{"formula": "Ruddlesden-Popper Sr5Ti4O13 with 1 K for Sr and 1 Ta for Ti in 2 formula units", "case": "lowest arrangement found, stress-free, space group C2, the ideal Ruddlesden-Popper cell's axes a ≤ b", "xc": "LDA", "remark": "not checked against measurements; the cell is polar, so this may be a frozen ferroelectric's response; includes local shifts around the defects", "P_ionic from formal oxidation states [μC cm⁻²]": 4.5}
{"formula": "(110) superlattice composed of the perovskites SrTiO3 and SrZrO3", "case": "1 and 3 cation planes in turn, stress-free, space group P21, pseudocubic axes a ≤ b", "xc": "r2SCAN+rVV10", "remark": "not checked against measurements; the cell is polar, so this may be a frozen ferroelectric's response; omits the quantum motion that keeps real SrTiO3 non-polar", "P_ionic from formal oxidation states [μC cm⁻²]": 7.6}